According to DFT-r2SCAN, F5SrTi (C2/c, #15) has a density of 3.31 g cm⁻³, a ΔE vs. competing phases of 14 meV atom⁻¹ and an E_coh of 5.46 eV/atom.